formula, case, theory, remark, result
aqueous cleavage of the Si-O bond of Si(OH)3-OGe(OH)3 (a cluster model of SiGe's oxide) by two HF, "associative mechanism, 3 additional explicit waters, preformed etchant complex at 1 mol/L", ωB97M-V/C-PCM//B3LYP-D4, this method missed its lab check, "ΔG(separated reactants → reactant complex) at 25 °C 37.6 kJ mol⁻¹; activation free energy from the separated reactants to the first transition state (Si–F bond formation) at 25 °C 57.8 kJ mol⁻¹; ΔG(INT) vs. separated reactants (adduct, 25 °C) 35.5 kJ mol⁻¹; ΔG‡ of the second TS (Si–O scission with H transfer, 25 °C) measured from the separated reactants 39.4 kJ mol⁻¹; relative Gibbs energy of the post-reaction complex (25 °C, separated reactants as zero) 3.8 kJ mol⁻¹"
Ga-Sb bond breaking by HBr(aq) in GaSb modeled as a Ga(OH)2(H2O)-SbH2 cluster, "1 M pre-complexed etchant, +3 explicit H2O, new metal-ligand bond forms first", r²SCAN-D4/SMD//B3LYP-D4, this method missed its lab check; includes the metal's uptake of water; the metal may hold too few waters, "ΔG(separated reactants → reactant complex) at 25 °C -31.9 kJ mol⁻¹; activation free energy from the separated reactants to the first transition state (Ga–Br bond formation) at 25 °C -8.5 kJ mol⁻¹; G(first intermediate) − G(separated reactants) at 25 °C (intermediate with the bond intact and a new non-water group on the metal) -49.4 kJ mol⁻¹; G_rel of the 2nd TS (H transfer, 25 °C, reference: reactants at infinite separation) 47.1 kJ mol⁻¹; Gibbs free energy of the second intermediate (bond intact, new non-water ligand on the metal) relative to the separated reactants at 25 °C 24.5 kJ mol⁻¹; G(TS3, Ga-Sb breaking) − ΣG(isolated reactants) at 25 °C 29.0 kJ mol⁻¹"
aqueous cleavage of the Ti-N bond of Ti(OOH)(OH)2-NHTi(OH)3 (a cluster model of titanium nitride in peroxide) by water, "pure-water hydrolysis, 3 explicit water molecules added", ωB97M-V/SMD//B3LYP-D4, "this method missed its lab check; includes the metal's uptake of water; the metal may hold too few waters; forms with a further bridge, which can be much lower, were left out", "ΔG(separated reactants → reactant complex) at 25 °C -17.8 kJ mol⁻¹; ΔGTS (relative to separated reactants, Ti-N breaking, H transfer, T = 25 °C) 8.6 kJ mol⁻¹; relative Gibbs energy of the post-reaction complex (25 °C, separated reactants as zero) -91.9 kJ mol⁻¹"
"Si(SiH3)3-SiH3 + OH⁻ + N(CH3)4⁺ (aqueous Si–Si cleavage, Si cluster model)", "associative mechanism, 3 additional explicit waters, preformed etchant complex at 1 mol/L", ωB97M-V/SMD//B3LYP-D4, this method missed its lab check, "ΔG(separated reactants → reactant complex) at 25 °C 29.6 kJ mol⁻¹; activation free energy from the separated reactants to the first transition state (Si–O bond formation) at 25 °C 46.4 kJ mol⁻¹; relative free energy ΔG of the adduct IM1 at 25 °C (separated reactants taken as zero) 37.4 kJ mol⁻¹; Gibbs free energy of TS2 (Si–Si bond cleavage) relative to the separated reactants at 25 °C 59.4 kJ mol⁻¹; Gibbs free energy change at 25 °C from the separated reactants to the second intermediate, with the bond broken and a new group bonded to the central atom 46.2 kJ mol⁻¹; ΔG(separated reactants → H-transfer TS3) at 25 °C 48.1 kJ mol⁻¹"
H2PO4⁻-mediated Si–N bond breaking in the Si(NH2)F2-N(SiH3)2 cluster model of silicon nitride in water, "microsolvated by 3 extra waters, 1 mol/L etchant, associative route", LC-ωPBE-D3(BJ)/SMD//B3LYP-D4, this method missed its lab check, "ΔG(separated reactants → reactant complex) at 25 °C 18.1 kJ mol⁻¹; relative free energy ΔG of the adduct IM1 at 25 °C (separated reactants taken as zero) -2.6 kJ mol⁻¹; free energy of the second transition state (2 hydrogen transfers) with respect to the isolated reactants at 25 °C 3.2 kJ mol⁻¹; relative free energy at 25 °C of the adduct formed as the second intermediate, with the sum of the isolated reactants set to zero -32.7 kJ mol⁻¹; ΔG‡ for Si-O bond formation via TS3 measured from the separated reactants at 25 °C -13.4 kJ mol⁻¹; Int3 adduct free energy vs. free reactants (25 °C) -37.0 kJ mol⁻¹"
cleavage of the Y–O bond by H2O2 (O–O bond retained) in water for the Y(OH)2(H2O)-OY(OH)2(H2O) cluster model of Y2O3, "3 added explicit waters, c(etchant) = 1 mol/L, via initial addition of the new group to the metal", ωB97M-V/SMD//B3LYP-D4, "this method missed its lab check; includes the metal's uptake of water; the metal may hold too few waters; forms with a further bridge, which can be much lower, were left out", "ΔG(separated reactants → reactant complex) at 25 °C -73.6 kJ mol⁻¹; activation free energy from the separated reactants to the first transition state (Y–O bond formation) at 25 °C -48.4 kJ mol⁻¹; Gibbs free energy change from the separated reactants to the bond-intact intermediate bearing a new non-water ligand on the metal center at 25 °C -100.0 kJ mol⁻¹; ΔG_TS2 relative to the free reactants (Y-O breaking, T = 25 °C) -52.2 kJ mol⁻¹; relative Gibbs energy of the post-reaction complex (25 °C, separated reactants as zero) -68.7 kJ mol⁻¹"
"breaking of Si-C in SiH-CH2 at a Si4(CH2)6 cage corner, with H on all other corners, by OH⁻ in water, as a cluster model of SiC", "adduct-free direct pathway, 1 M etchant, 3 added explicit waters", PBE0-D3(BJ)/SMD//B3LYP-D4, this method missed its lab check, "ΔG(separated reactants → reactant complex) at 25 °C 32.8 kJ mol⁻¹; Gibbs energy of the first transition state relative to the separated reactants (Si-O forms and Si-C breaks, 25 °C) 140.2 kJ/mol; ΔG(separated reactants → intermediate) at 25 °C, with the bond cleaved and a new substituent on the central atom 122.5 kJ mol⁻¹; G_rel of the 2nd TS (H transfer, 25 °C, reference: reactants at infinite separation) 123.1 kJ mol⁻¹; relative Gibbs energy of the post-reaction complex (25 °C, separated reactants as zero) -54.0 kJ mol⁻¹"
the aqueous cleavage of the B-O bond of B(OH)2-OSi(OH)3 (a cluster model of borosilicate glass) by water, "6 further explicit waters, in pure water, associative path", r²SCAN-D4/SMD//B3LYP-D4, this method missed its lab check, "ΔG(separated reactants → reactant complex) at 25 °C -2.4 kJ mol⁻¹; activation free energy from the separated reactants to the first transition state (B–O bond formation) at 25 °C 28.9 kJ mol⁻¹; relative free energy ΔG of the adduct IM1 at 25 °C (separated reactants taken as zero) 19.2 kJ mol⁻¹; relative free energy at 25 °C of the adduct formed as the second intermediate, with the sum of the isolated reactants set to zero 17.4 kJ mol⁻¹; ΔG(separated reactants → H-transfer TS3) at 25 °C 28.4 kJ mol⁻¹; Int3 adduct free energy vs. free reactants (25 °C) 30.3 kJ mol⁻¹"
"breaking of the Si-N bond in a cluster model of SiCN, SiF3-NHCH3, on reaction with F⁻ in the aqueous phase", "microsolvated by 3 extra waters, 1 mol/L etchant, associative route", PBE0-D3(BJ)/SMD//B3LYP-D4, this method missed its lab check, "ΔG(separated reactants → reactant complex) at 25 °C 25.4 kJ mol⁻¹; relative free energy ΔG of the adduct IM1 at 25 °C (separated reactants taken as zero) -22.3 kJ mol⁻¹; relative free energy at 25 °C of the adduct formed as the second intermediate, with the sum of the isolated reactants set to zero 18.9 kJ mol⁻¹; Int3 adduct free energy vs. free reactants (25 °C) -68.4 kJ mol⁻¹; Gibbs free energy change at 25 °C on going from the separated reactants to transition state 4 (breaking of the Si-N bond) -24.9 kJ mol⁻¹; relative Gibbs energy of the post-reaction complex (25 °C, separated reactants as zero) -64.0 kJ mol⁻¹"
Si-Si oxidation in the Si(OH)3-Si(SiH3)3 silicon cluster model by H2O2(aq), "with 3 extra water molecules treated explicitly, 1 mol L⁻¹ etchant, oxidation via a multistep mechanism", ωB97M-V/C-PCM//B3LYP-D4, this method missed its lab check, "ΔG(separated reactants → reactant complex) at 25 °C 20.4 kJ mol⁻¹; ΔG(INT) vs. separated reactants (adduct, 25 °C) 79.6 kJ mol⁻¹; ΔG(TS2) vs. separated reactants (Si–O forming, Si–Si and O–O breaking, 2 H transfers, 25 °C) 100.1 kJ mol⁻¹; relative Gibbs energy of the post-reaction complex (25 °C, separated reactants as zero) -500.3 kJ mol⁻¹"
"aqueous acid etch step on an oxidized Ti nitride surface (cluster Ti(OH)3-NHTi(OH)3, Ti-N bond hydrolyzed with H3O⁺)", hydrolysis in 1 M etchant with 3 extra explicit solvent waters, ωB97M-V/SMD//B3LYP-D4, "this method missed its lab check; includes the metal's uptake of water; the metal may hold too few waters; forms with a further bridge, which can be much lower, were left out", "ΔG(separated reactants → reactant complex) at 25 °C -47.3 kJ mol⁻¹; relative Gibbs energy of the post-reaction complex (25 °C, separated reactants as zero) -108.4 kJ mol⁻¹"
"aqueous cleavage of the Sn-O bond of Sn(OH)3-OGa(OH)2(H2O) (a cluster model of an oxide of In, Ga, Zn or Sn, such as IGZO or ITO) by oxalic acid", "3 added explicit waters, c(etchant) = 1 mol/L, via initial addition of the new group to the metal", PBE0-D3(BJ)/SMD//B3LYP-D4, "this method missed its lab check; includes the metal's uptake of water; the metal may hold too few waters; forms with a further bridge, which can be much lower, were left out", ΔG(separated reactants → reactant complex) at 25 °C -71.6 kJ mol⁻¹; activation free energy from the separated reactants to the first transition state (Sn–O bond formation) at 25 °C -48.6 kJ mol⁻¹; ΔG(separated reactants → transition state 2) for forming the Sn–O bond at 25 °C -53.4 kJ mol⁻¹
the aqueous oxidation of the Ge-H bond of Ge(SiH3)3-H (a cluster model of SiGe) by peracetic acid with HF, "3 further explicit waters, etchant at 1 mol/L, its parts already together, one-step oxidation", LC-ωPBE-D3(BJ)/SMD//B3LYP-D4, this method missed its lab check, "ΔG(separated reactants → reactant complex) at 25 °C 18.2 kJ mol⁻¹; Gibbs free energy of the transition state (Ge–O and H–O formation, Ge–H and O–O cleavage) relative to the separated reactants at 25 °C 145.3 kJ mol⁻¹; relative Gibbs energy of the post-reaction complex (25 °C, separated reactants as zero) -339.0 kJ mol⁻¹"
"Hf-N scission by HF2⁻ at an oxidized Hf nitride surface (aqueous, cluster model Hf(OH)3-NH2)", "3 added explicit waters, c(etchant) = 1 mol/L, via initial addition of the new group to the metal", ωB97M-V/SMD//B3LYP-D4, this method missed its lab check; includes the metal's uptake of water; the metal may hold too few waters, "ΔG(separated reactants → reactant complex) at 25 °C -112.5 kJ mol⁻¹; activation free energy from the separated reactants to the first transition state (Hf–F bond formation) at 25 °C -79.6 kJ mol⁻¹; G(first intermediate) − G(separated reactants) at 25 °C (intermediate with the bond intact and a new non-water group on the metal) -152.8 kJ mol⁻¹; ΔG(separated reactants → transition state 2) for forming the Hf–F bond at 25 °C -123.7 kJ mol⁻¹; Gibbs free energy of the second intermediate (bond intact, new non-water ligand on the metal) relative to the separated reactants at 25 °C -183.8 kJ mol⁻¹; G(TS3, Hf-N breaking) − ΣG(isolated reactants) at 25 °C -130.8 kJ mol⁻¹"
"aqueous cleavage of the Ge-Si bond of GeH2-Si on an edge of a ten-atom cage cut from silicon and capped with H, as on a (100) face, with Si elsewhere (a cluster model of SiGe) by HF2⁻", "adduct-free direct pathway, 1 M etchant, 3 added explicit waters", PBE0-D3(BJ)/SMD//B3LYP-D4, this method missed its lab check, "ΔG(separated reactants → reactant complex) at 25 °C 27.0 kJ mol⁻¹; free-energy barrier from the separated reactants for Ge–F bond formation and Ge–Si bond cleavage with hydrogen transfer at 25 °C 165.7 kJ mol⁻¹; relative Gibbs energy of the post-reaction complex (25 °C, separated reactants as zero) 60.8 kJ mol⁻¹"
attack of H3PO4 on SiF3-OAl(OH)2(H2O) (a cluster representing aluminum silicate) that breaks the Si–O bond in water, "microsolvated by 3 extra waters, 1 mol/L etchant, associative route", LC-ωPBE-D3(BJ)/SMD//B3LYP-D4, "this method missed its lab check; includes the metal's uptake of water; the metal may hold too few waters; forms with a further bridge, which can be much lower, were left out", "ΔG(separated reactants → reactant complex) at 25 °C -23.3 kJ mol⁻¹; activation free energy ΔG‡ from the isolated reactants to TS1 at 25 °C (H transfer with formation of the Si-O bond) 3.1 kJ mol⁻¹; relative free energy ΔG of the adduct IM1 at 25 °C (separated reactants taken as zero) -34.0 kJ mol⁻¹; free energy of the second transition state (2 hydrogen transfers) with respect to the isolated reactants at 25 °C 2.6 kJ mol⁻¹; relative free energy at 25 °C of the adduct formed as the second intermediate, with the sum of the isolated reactants set to zero -12.5 kJ mol⁻¹; ΔG‡ for Si-O bond formation via TS3 measured from the separated reactants at 25 °C -6.5 kJ mol⁻¹"
the aqueous cleavage of the Si-O bond of Si(OH)3-OC2H5 (a cluster model of deposited SiO2) by H3PO4, "3 further explicit waters, etchant at 1 mol/L, associative path", LC-ωPBE-D3(BJ)/SMD//B3LYP-D4, this method missed its lab check, "ΔG(separated reactants → reactant complex) at 25 °C 9.0 kJ mol⁻¹; activation free energy ΔG‡ from the isolated reactants to TS1 at 25 °C (H transfer with formation of the Si-O bond) 59.3 kJ mol⁻¹; ΔG(INT) vs. separated reactants (adduct, 25 °C) 52.2 kJ mol⁻¹; ΔG_TS2 relative to the free reactants (Si-O breaking, T = 25 °C) 58.9 kJ mol⁻¹; relative Gibbs energy of the post-reaction complex (25 °C, separated reactants as zero) 10.7 kJ mol⁻¹"
splitting of the Ge-Ge bond by aqueous F⁻ in the Ge(GeH3)(OH)2-GeH3 cluster representing germanium, "microsolvated by 6 extra waters, 1 mol/L etchant, associative route", ωB97M-V/C-PCM//B3LYP-D4, this method missed its lab check, "ΔG(separated reactants → reactant complex) at 25 °C 9.7 kJ mol⁻¹; activation free energy from the separated reactants to the first transition state (Ge–F bond formation) at 25 °C 30.6 kJ mol⁻¹; relative free energy ΔG of the adduct IM1 at 25 °C (separated reactants taken as zero) 31.5 kJ mol⁻¹; Gibbs free energy of TS2 (Ge–Ge bond cleavage) relative to the separated reactants at 25 °C 86.6 kJ mol⁻¹; Gibbs free energy change at 25 °C from the separated reactants to the second intermediate, with the bond broken and a new group bonded to the central atom 81.6 kJ mol⁻¹; ΔG(separated reactants → H-transfer TS3) at 25 °C 98.1 kJ mol⁻¹"
Si–O scission by H3PO4(aq) + H3O⁺(aq) in borosilicate glass modeled as the Si(OH)3–OB(OH)2 cluster, "associative mechanism, 3 additional explicit waters, preformed etchant complex at 1 mol/L", ωB97M-V/SMD//B3LYP-D4, this method missed its lab check, "ΔG(separated reactants → reactant complex) at 25 °C 31.6 kJ mol⁻¹; activation free energy from the separated reactants to the first transition state (Si–O bond formation) at 25 °C 57.6 kJ mol⁻¹; relative free energy ΔG of the adduct IM1 at 25 °C (separated reactants taken as zero) 47.0 kJ mol⁻¹; G_rel of the 2nd TS (H transfer, 25 °C, reference: reactants at infinite separation) 65.9 kJ mol⁻¹; relative free energy at 25 °C of the adduct formed as the second intermediate, with the sum of the isolated reactants set to zero 57.8 kJ mol⁻¹; G(TS3, Si-O breaking) − ΣG(isolated reactants) at 25 °C 59.6 kJ mol⁻¹"
the aqueous cleavage of the Si-O bond of Si(CH2Cl)(CH3)2-OSiH3 (a cluster model of a silylated oxide or low-k film) by HF with H3O⁺, "3 further explicit waters, etchant at 1 mol/L, its parts already together, direct path with no adduct", ωB97M-V/C-PCM//B3LYP-D4, this method missed its lab check, "ΔG(separated reactants → reactant complex) at 25 °C 33.3 kJ mol⁻¹; ΔG(TS) vs. isolated reactants at 25 °C (Si–F formation, Si–O scission, 3 H transfers) 91.0 kJ mol⁻¹; relative Gibbs energy of the post-reaction complex (25 °C, separated reactants as zero) 16.8 kJ mol⁻¹"
NH3-assisted hydrolysis of the Si–Si bond in the silicon cluster model Si(SiH3)3-SiH3 in aqueous solution, "microsolvated by 3 extra waters, 1 mol/L etchant, associative route", LC-ωPBE-D3(BJ)/SMD//B3LYP-D4, this method missed its lab check, "ΔG(separated reactants → reactant complex) at 25 °C 28.4 kJ mol⁻¹; activation free energy ΔG‡ from the isolated reactants to TS1 at 25 °C (H transfer with formation of the Si-O bond) 89.5 kJ mol⁻¹; relative free energy ΔG of the adduct IM1 at 25 °C (separated reactants taken as zero) 82.2 kJ mol⁻¹; Gibbs free energy of TS2 (Si–Si bond cleavage) relative to the separated reactants at 25 °C 121.9 kJ mol⁻¹; Gibbs free energy change at 25 °C from the separated reactants to the second intermediate, with the bond broken and a new group bonded to the central atom 110.4 kJ mol⁻¹; relative Gibbs energy of the post-reaction complex (25 °C, separated reactants as zero) -8.5 kJ mol⁻¹"
cleavage of the Si–C bond in SiF3-CH2CH2SiH3 (model cluster for SiC or SiCO) by aqueous OH⁻, "microsolvated by 3 extra waters, 1 mol/L etchant, associative route", LC-ωPBE-D3(BJ)/SMD//B3LYP-D4, this method missed its lab check, "ΔG(separated reactants → reactant complex) at 25 °C 36.1 kJ mol⁻¹; ΔG(INT) vs. separated reactants (adduct, 25 °C) -47.4 kJ mol⁻¹; ΔG of TS2 relative to the separated reactants (Si–O formation, Si–C cleavage and H transfer, 25 °C) 95.7 kJ mol⁻¹; relative Gibbs energy of the post-reaction complex (25 °C, separated reactants as zero) -148.4 kJ mol⁻¹"
Si-O bond breaking by H2O in the water-solvated Si(OSiH3)F2-OSiH3 cluster model of SiO2, "associative route in pure H₂O, 6 explicit waters in addition to the reactants", PBE0-D3(BJ)/SMD//B3LYP-D4, this method missed its lab check, "ΔG(separated reactants → reactant complex) at 25 °C 29.6 kJ mol⁻¹; activation free energy from the separated reactants to the first transition state (Si–O bond formation) at 25 °C 40.5 kJ mol⁻¹; relative free energy ΔG of the adduct IM1 at 25 °C (separated reactants taken as zero) 22.9 kJ mol⁻¹; relative free energy at 25 °C of the adduct formed as the second intermediate, with the sum of the isolated reactants set to zero 21.1 kJ mol⁻¹; G(TS3, Si-O breaking + H transfer) − G(separated reactants) at 25 °C 45.1 kJ mol⁻¹; relative Gibbs energy of the post-reaction complex (25 °C, separated reactants as zero) 24.3 kJ mol⁻¹"
Al-P bond breaking by H3PO4(aq) in AlP modeled as an AlCl2(H2O)-PH2 cluster, "3 added explicit waters, c(etchant) = 1 mol/L, via initial addition of the new group to the metal", LC-ωPBE-D3(BJ)/SMD//B3LYP-D4, this method missed its lab check; includes the metal's uptake of water; the metal may hold too few waters, "ΔG(separated reactants → reactant complex) at 25 °C -5.3 kJ mol⁻¹; free energy of TS1 (H transfer) relative to isolated reactants at 25 °C -2.3 kJ mol⁻¹; ΔG(INT1) relative to the separated reactants, bond intact and no new ligand but water on the metal, 25 °C -82.7 kJ mol⁻¹; Gibbs free energy of the second intermediate (bond intact, new non-water ligand on the metal) relative to the separated reactants at 25 °C -60.6 kJ mol⁻¹; ΔG(separated reactants → H-transfer TS3) at 25 °C -56.1 kJ mol⁻¹; free energy of intermediate 3 with respect to the isolated reactants at 25 °C (bond not yet cleaved, metal bearing a new group other than water) -104.9 kJ mol⁻¹"
Si–H oxidation in SiH(SiH3)(OH)–H (Si cluster model) by H2O2(aq), "with 3 extra water molecules treated explicitly, 1 mol L⁻¹ etchant, oxidation via a multistep mechanism", ωB97M-V/C-PCM//B3LYP-D4, this method missed its lab check, "ΔG(separated reactants → reactant complex) at 25 °C 23.4 kJ mol⁻¹; ΔG(INT) vs. separated reactants (adduct, 25 °C) 79.4 kJ mol⁻¹; G_rel of TS2 (H–O formation + Si–H scission + O–O scission + H transfer, 25 °C, zero at isolated reactants) 129.2 kJ mol⁻¹; relative Gibbs energy of the post-reaction complex (25 °C, separated reactants as zero) -426.5 kJ mol⁻¹"
Al-Sb bond breaking by HCl(aq) in AlSb modeled as an Al(OH)2(H2O)-SbH2 cluster, "1 M pre-complexed etchant, +3 explicit H2O, new metal-ligand bond forms first", ωB97M-V/C-PCM//B3LYP-D4, this method missed its lab check; includes the metal's uptake of water; the metal may hold too few waters, "ΔG(separated reactants → reactant complex) at 25 °C -42.5 kJ mol⁻¹; ΔG_TS2 relative to the free reactants (Al-Sb breaking, T = 25 °C) -11.5 kJ mol⁻¹; Gibbs energy of the second intermediate relative to the separated reactants (with the bond broken and a new group other than water on the metal, 25 °C) -38.6 kJ/mol; ΔG(separated reactants → H-transfer TS3) at 25 °C -30.9 kJ mol⁻¹"
the aqueous cleavage of the In-As bond of In(OH)2(H2O)-AsH2 (a cluster model of InAs) by HF, "1 further explicit water, etchant at 1 mol/L, a path on which the metal first binds the new group", r²SCAN-D4/SMD//B3LYP-D4, this method missed its lab check; includes the metal's uptake of water; the metal may hold too few waters, "ΔG(separated reactants → reactant complex) at 25 °C -23.1 kJ mol⁻¹; activation free energy ΔG‡ from the isolated reactants to TS1 at 25 °C (H transfer with formation of the In-F bond) 3.1 kJ mol⁻¹; G(first intermediate) − G(separated reactants) at 25 °C (intermediate with the bond intact and a new non-water group on the metal) -39.1 kJ mol⁻¹; free energy of the second transition state (3 hydrogen transfers) with respect to the isolated reactants at 25 °C 54.1 kJ mol⁻¹; Gibbs free energy of the second intermediate (bond intact, new non-water ligand on the metal) relative to the separated reactants at 25 °C 17.3 kJ mol⁻¹; G(TS3, In-As breaking) − ΣG(isolated reactants) at 25 °C 23.1 kJ mol⁻¹"
oxidation of SiF3-SiH3 (a cluster analogue of silicon) at its Si-Si linkage by H2O2 plus HF in aqueous media, "3 extra explicit H2O, preassociated etchant at 1 mol/L, multistep oxidation", ωB97M-V/SMD//B3LYP-D4, this method missed its lab check, "ΔG(separated reactants → reactant complex) at 25 °C 27.8 kJ mol⁻¹; Gibbs activation energy ΔG‡ of TS1 measured from the separate reactants (2 H transfers with formation of the Si-O bond, 25 °C) 37.2 kJ mol⁻¹; ΔG(INT) vs. separated reactants (adduct, 25 °C) 33.0 kJ mol⁻¹; Gibbs energy of the second transition state relative to the separated reactants (2 Si-O bonds form, Si-Si breaks, O-O breaks and H transfer, 25 °C) 65.3 kJ/mol; relative Gibbs energy of the post-reaction complex (25 °C, separated reactants as zero) -551.2 kJ mol⁻¹"
OH⁻-mediated Si–N bond breaking in the SiF3-NHSiH3 cluster model of silicon nitride in water, "microsolvated by 4 extra waters, 1 mol/L etchant, associative route", ωB97M-V/SMD//B3LYP-D4, this method missed its lab check, "ΔG(separated reactants → reactant complex) at 25 °C 6.3 kJ mol⁻¹; relative free energy ΔG of the adduct IM1 at 25 °C (separated reactants taken as zero) -75.0 kJ mol⁻¹; G_rel of the 2nd TS (H transfer, 25 °C, reference: reactants at infinite separation) -15.2 kJ mol⁻¹; relative free energy at 25 °C of the adduct formed as the second intermediate, with the sum of the isolated reactants set to zero -22.2 kJ mol⁻¹; Int3 adduct free energy vs. free reactants (25 °C) -39.7 kJ mol⁻¹; relative Gibbs energy of the post-reaction complex (25 °C, separated reactants as zero) -97.8 kJ mol⁻¹"
HF2⁻-mediated Ga–N bond scission in the GaN model cluster Ga(OH)F(H2O)-NHGa(OH)2(H2O) in water, "3 added explicit waters, c(etchant) = 1 mol/L, via initial addition of the new group to the metal", PBE0-D3(BJ)/SMD//B3LYP-D4, "this method missed its lab check; includes the metal's uptake of water; the metal may hold too few waters; forms with a further bridge, which can be much lower, were left out", "ΔG(separated reactants → reactant complex) at 25 °C -0.9 kJ mol⁻¹; activation free energy from the separated reactants to the first transition state (Ga–F bond formation) at 25 °C 11.4 kJ mol⁻¹; G(first intermediate) − G(separated reactants) at 25 °C (intermediate with the bond intact and a new non-water group on the metal) -15.3 kJ mol⁻¹; ΔG(separated reactants → transition state 2) for forming the Ga–F bond at 25 °C 4.7 kJ mol⁻¹; Gibbs free energy of the second intermediate (bond intact, new non-water ligand on the metal) relative to the separated reactants at 25 °C -20.1 kJ mol⁻¹; G(TS3, Ga-N breaking + H transfer) − G(separated reactants) at 25 °C 42.3 kJ mol⁻¹"
aqueous-phase scission of the Si-O linkage by H3PO4 in the Si(CH3)(OH)2-OSiH3 cluster representing a low-κ SiCOH dielectric, "microsolvated by 2 extra waters, 1 mol/L etchant, associative route", ωB97M-V/SMD//B3LYP-D4, this method missed its lab check, "ΔG(separated reactants → reactant complex) at 25 °C 13.7 kJ mol⁻¹; activation free energy from the separated reactants to the first transition state (Si–O bond formation) at 25 °C 64.1 kJ mol⁻¹; ΔG(INT) vs. separated reactants (adduct, 25 °C) 54.6 kJ mol⁻¹; ΔG‡ of TS2 (Si–O scission with 3 H transfers, 25 °C) measured from the separated reactants 79.4 kJ mol⁻¹; relative Gibbs energy of the post-reaction complex (25 °C, separated reactants as zero) 20.3 kJ mol⁻¹"
Sn-O bond breaking by H3PO4(aq) in SnO2 modeled as a Sn(OH)3-OSn(OH)3 cluster, "4 added explicit waters, c(etchant) = 1 mol/L, via initial addition of the new group to the metal", PBE0-D3(BJ)/SMD//B3LYP-D4, "this method missed its lab check; includes the metal's uptake of water; the metal may hold too few waters; forms with a further bridge, which can be much lower, were left out", "ΔG(separated reactants → reactant complex) at 25 °C -93.9 kJ mol⁻¹; activation free energy from the separated reactants to the first transition state (Sn–O bond formation) at 25 °C -68.5 kJ mol⁻¹; Gibbs free energy change from the separated reactants to the bond-intact intermediate bearing a new non-water ligand on the metal center at 25 °C -107.0 kJ mol⁻¹; relative Gibbs energy of the post-reaction complex (25 °C, separated reactants as zero) -83.7 kJ mol⁻¹"